Calculated properties

crystal, functional, remark, base-10 logarithm of the desorption rate constant in s⁻¹ at 200 °C, base-10 logarithm of the desorption rate constant in s⁻¹ at 300 °C, base-10 logarithm of the desorption rate constant in s⁻¹ at 400 °C
MoO2Br2 adsorbed on Mo(111), detailed balance with unit sticking on r²SCAN+rVV10//rev-vdW-DF2, the same calculation in rev-vdW-DF2 missed its lab check on binding energies, -57.0, -43.9, -34.7